Calculations on the (010) facet of monoclinic Bi₂Sb₂Se₃Te₃ (Cm, No. 8) (slab thickness = 4.2 Å) with HSE06@PBE yield a calculated band gap of 2.37 eV.